Computed values

ordered Hf2BiSb0.5P0.5 in P-3m1 was studied in DFT (r2SCAN), where its color coordinate L* equals 74, its color coordinate a* equals -1, its colour coordinate b* equals -1 and its chroma C* equals 1.